Crystal  Space group  Theory  Result
GeSe (germanium(II) selenide)  Imm2, orthorhombic  r2SCAN+rVV10  average Ge Bader charge 0.70 e; average Se Bader charge -0.70 e
Nb$_6$IrSn  Pm$\bar{3}$, cubic  r2SCAN meta-GGA  d$_{NN}$(Nb–Nb) 2.53 angstrom; nearest-neighbour Nb–Ir distance 2.90 angstrom; nearest-neighbour Nb–Sn distance 2.94 angstrom
C$_{17}$H$_{19}$NO$_2$  P$\bar{1}$, triclinic  r2SCAN+rVV10  C 2p PDOS per atom integrated over occupied states 2.8; C 2p-band center vs. VBM (occupied states) -5.11 eV; H 1s PDOS per atom integrated over occupied states 0.7; H 1s-band center vs. VBM (occupied states) -5.53 eV; O 2p PDOS per atom integrated over occupied states 4.1; O 2p-band center vs. VBM (occupied states) -4.92 eV
Ba$_2$Pd$_4$Sb$_3$P  P$\bar{4}$m2, tetragonal  r2SCAN meta-GGA  ε$_2$^inter(0.5 eV) 56; ε$_2$^inter(0.75 eV) 37; ε$_2$^inter(1 eV) 31; ε$_2$^inter(1.25 eV) 20; ε$_2$^inter(1.5 eV) 12; ε$_2$^inter(2 eV) 7.3